* (CH3)2NNH2* dissociation to CH3N(CH2)NH2* + H* at the (111) surface of copper: rev-vdW-DF2 (remark: not checked against measurements) ΔEr (each adsorbed species calculated separately) 0.58 eV
* model SiOCH: methylated a-SiO2, 2.8 Si-CH3 nm⁻², 1.4 OH nm⁻², reaction O-H* + Ru(EtCp)(dmpd) → O-Ru(EtCp)* + Hdmpd (Ru(EtCp)(dmpd) = (2,4-dimethylpentadienyl)(ethylcyclopentadienyl)ruthenium), 1.45 nm² surface unit cell: optB88-vdW//r2SCAN+rVV10 (remark: not checked against measurements; one patch of a glass that a learned potential made; the slab may have a lower form) reaction energy from the separated reactants to the adsorbed products -0.95 eV, reaction energy from the separated reactants to the separated products 0.87 eV, byproduct desorption energy, E_des 1.82 eV
* H2O_ads → OH_ads + H_ads on silicon-terminated TaSi2(10-12): RPBE//rev-vdW-DF2 (remark: not checked against measurements) ΔEr (each adsorbed species calculated separately) -0.83 eV
* chlorine-passivated Si0.5Ge0.5(100)-(2×1) surface with a single Cl on every dimer atom, reaction Cl* + Si2H6 → SiH3* + SiH3Cl, 1.22 nm² surface unit cell: HSE06-D3(BJ)//r2SCAN+rVV10 (remark: not checked against measurements; one random arrangement of the alloy) reaction energy from the separated reactants to the adsorbed products -0.79 eV, reaction energy from the separated reactants to the separated products -0.73 eV, byproduct desorption energy, E_des 0.06 eV
* reaction Ru(dmbd)(CO)2* → Ru(CO)2* + dmbd* on Ru(0001), dmbd: 2,3-dimethylbutadiene: rev-vdW-DF2 (remark: this method puts whole depositions too far uphill) ΔEr (each adsorbed species calculated separately) -0.22 eV
* bare Co(0001), reaction MoCl5 → MoCl4* + Cl* at a full inhibitor layer of 3-hexyne (bound by hexyne → C6H9* + ½ H2; 3.4 per nm²), less one molecule per cell,, 1.47 nm² cell: optB88-vdW//r2SCAN+rVV10 (remark: not checked against measurements; its electronic state is in doubt) reaction energy from the separated reactants to the adsorbed products -2.41 eV
* a-Si3N4 with 4.3 NH2/nm² and 4.3 NH/nm², reaction [C3H4F3S]* + MoCl5 → Cl* + [C3H4F3S]MoCl4 at a full inhibitor layer of CF3C2H4SH (bound by CF3C2H4SH + NH2* → C3H4SF3* + NH3; 3.4 per nm²), 1.16 nm² surface unit cell: r2SCAN+rVV10 (remark: not checked against measurements; its edge-sharing tetrahedra may be unusually reactive; one patch of a glass that a learned potential made; the slab has a lower form) reaction energy from the separated reactants to the adsorbed products -1.19 eV
* amorphous HfO2 surface with an OH density of 6.7 nm⁻², reaction [C5H7O2]* + HfCl4 → Cl* + [C5H7O2]HfCl3* at a full inhibitor layer of acetylacetone (enol) (bound by Hacac + OH* → C5H7O2* + H2O; 3.3 per nm²), 1.19 nm² surface unit cell: optB88-vdW//r2SCAN+rVV10 (remark: not checked against measurements; in the adsorbed product the ligand only bridges to the surface; one patch of a glass that a learned potential made) reaction energy from the separated reactants to the adsorbed products -1.85 eV
* CH3CH2CH* dissociation to CH3CH2C* + H* at the (110) surface of molybdenum: optB88-vdW//rev-vdW-DF2 (remark: not checked against measurements) ΔEr (each adsorbed species calculated separately) -0.77 eV
* the reaction CH3C(C)NCHCHN* → CH3CC* + NCHCHN* on Al/Ni-terminated NiAl(110): r2SCAN+rVV10//rev-vdW-DF2 (remark: not checked against measurements) ΔEr (each adsorbed species calculated separately) 0.12 eV
* NHNH* dissociation to NHN* + H* at the (111) surface of nickel: r2SCAN+rVV10//rev-vdW-DF2 (remark: not checked against measurements) ΔEr (each adsorbed species calculated separately) 0.17 eV
* SiH2F2_ad → SiH2F_ad + F_ad on RhSi(011) (MnP-type, Si-terminated, axes b < a < c): r2SCAN+rVV10//rev-vdW-DF2 (remark: not checked against measurements) ΔEr (each adsorbed species calculated separately) -0.99 eV